We ran HSE06 on K2NaIrH6 in Fm-3m and found that its calculated smallest direct gap is 3.886 eV.
When B<sub>2</sub>AsSb in R3m, no. 160 is calculated with GW (G₀W₀@HSE06), the calculated smallest direct gap is 2.368 eV.
When KRbLaYTe<sub>4</sub> in P2/m, no. 10 (+1.6% biaxial strain in the (001) plane) is calculated with HSE06, the calculated smallest direct gap is 2.250 eV, the energy relative to the unstrained cell is 3.354 meV/atom and the mean in-plane stress, positive in tension is 0.855 GPa.
When Bi1 La1 O6 Zr1 in P312, No. 149 is calculated with HSE06, the calculated smallest direct gap is 3.592 eV.